diamond cubic silicon, Pt_Si–S_Si center, charge +1, spin 1/2, about C1 symmetry, nucleus: Si with 1 Pt at 2.33 Å and 3 Si at 2.34 to 2.41 Å, 2.33 Å from the atom with the most spin; PBEsol on HSE06 geometries (remark: the isotropic part lacks core polarization); isotropic HFCC of ²⁹Si -25.3 MHz; axial spin-dipolar term b of the ²⁹Si A-tensor (A∥ = a_iso + 2b) -5.34 MHz
beta-silicon nitride, Ge_Si–Si_N center, charge +2, spin 1/2, on the N site with 3 Si at a mean 1.74 Å, about Cs symmetry, nucleus: Si with 3 N at 1.72 to 1.75 Å, 2.5 Å from the atom with the most spin, mean of 2 alike; DD-PBE0 on HSE06 geometries (remark: the isotropic part lacks core polarization); isotropic HFCC of ²⁹Si -215 MHz; axial spin-dipolar term b of the ²⁹Si A-tensor (A∥ = a_iso + 2b) -21.2 MHz
zinc-blende Si0.5Ge0.5, Zn_Si, an ordered alloy, charge -1, spin 1/2, about Cs symmetry, nucleus: Si with 4 Ge at 2.40 to 2.41 Å, 6.08 Å from the atom with the most spin; DD-PBE0 on HSE06 geometries (remark: probably depends on the cell's size; the isotropic part lacks core polarization); isotropic HFCC of ²⁹Si -6.29 MHz; axial spin-dipolar term b of the ²⁹Si A-tensor (A∥ = a_iso + 2b) -3.35 MHz
4H-silicon carbide, C_Si–Ti_Si center, 4H polytype, charge -1, spin 1/2, on the quasi-cubic site of Si and the quasi-cubic site of Si, about C1 symmetry, nucleus: Si with 4 C at 1.83 to 1.90 Å, 3.16 Å from the atom with the most spin; r2SCAN on HSE06 geometries (remark: the isotropic part lacks core polarization); isotropic HFCC of ²⁹Si -47.1 MHz; axial spin-dipolar term b of the ²⁹Si A-tensor (A∥ = a_iso + 2b) -2.23 MHz
alpha-quartz SiO2 (P3221), Cd on Si's site, charge +1, spin 3/2, about C1 symmetry, nucleus: Si with 4 O at 1.59 to 1.66 Å, 3.78 Å from the atom with the most spin; PBEsol on HSE06 geometries (remark: a lower, rearranged state exists; the isotropic part lacks core polarization); isotropic HFCC of ²⁹Si 9.19 MHz; axial spin-dipolar term b of the ²⁹Si A-tensor (A∥ = a_iso + 2b) -0.36 MHz
Si2N2O (Cmc21), Al on Si's site next to B on Si's site, charge 0, spin 1, about C1 symmetry, nucleus: Si with 1 O at 1.62 Å and 3 N at 1.70 to 1.77 Å, 1.77 Å from the atom with the most spin; r2SCAN on HSE06 geometries (remark: the isotropic part lacks core polarization); isotropic HFCC of ²⁹Si 14.4 MHz; axial spin-dipolar term b of the ²⁹Si A-tensor (A∥ = a_iso + 2b) 0.12 MHz
hexagonal boron nitride, B_N–Si_B center, at the measured lattice, charge 0, spin 1/2, about Cs symmetry, nucleus: Si with 2 N at 1.66 Å and 1 B at 1.76 Å, part of the defect, 1.76 Å from the atom with the most spin; HSE06 (remark: the isotropic part lacks core polarization); isotropic HFCC of ²⁹Si -11.2 MHz; axial spin-dipolar term b of the ²⁹Si A-tensor (A∥ = a_iso + 2b) -19.4 MHz
θ-alumina (C2/m, No. 12), Si_Al–Si_Al center, charge -1, spin 1/2, on the Al site with 4 O at a mean 1.77 Å and the Al site with 6 O at a mean 1.93 Å, about Cs symmetry, nucleus: Si with 3 O at 1.62 to 1.66 Å and 1 Si at 2.23 Å, part of the defect, 2.23 Å from the atom with the most spin; r2SCAN on HSE06 geometries (remark: this charge is never the stable one; the isotropic part lacks core polarization); isotropic HFCC of ²⁹Si -190 MHz; axial spin-dipolar term b of the ²⁹Si A-tensor (A∥ = a_iso + 2b) -8.35 MHz
zircon (ZrSiO4), V_O–H_i center, charge -2, spin 1/2, about C1 symmetry, nucleus: Si with 4 O at 1.59 to 1.64 Å, 3.23 Å from the atom with the most spin; r2SCAN on HSE06 geometries (remark: the isotropic part lacks core polarization); isotropic HFCC of ²⁹Si -10.3 MHz; axial spin-dipolar term b of the ²⁹Si A-tensor (A∥ = a_iso + 2b) -0.87 MHz
zircon-type hafnium silicate, La_Hf–P_Si center, charge +1, spin 1/2, about C2v symmetry, nucleus: Si with 4 O at 1.61 to 1.62 Å, 1.62 Å from the atom with the most spin; PBEsol on HSE06 geometries (remark: not a gapped ground state in this method; the isotropic part lacks core polarization); isotropic HFCC of ²⁹Si 7.93 MHz; axial spin-dipolar term b of the ²⁹Si A-tensor (A∥ = a_iso + 2b) -0.07 MHz